r2SCAN run on low-density amorphous InGaZnO₄ (5.53 g/cm³), O atom (bonded to 1 In, 2 Ga and 1 Zn; 3.96 Å from the defect) at interstitial H (charge -1; as a hydroxyl; nearest metals In at 2.5 Å, Ga at 2.6 Å, In at 2.8 Å, In at 2.8 Å and Zn at 2.9 Å) (remark: not checked against measurements; a learned potential made the glass; it may ionize in a larger cell; metals trap two of the electrons, and in HSE06 such forms are almost never as stable as charge +1; without the cell's charged background, about 0.2 eV higher per unit of positive charge; with the core hole its sign may differ) finished: initial-state O 1s binding energy relative to the average for oxygen in the defect-free film = 0.22 eV, initial-state ΔBE(O 1s) vs. the same atom without the defect = -0.46 eV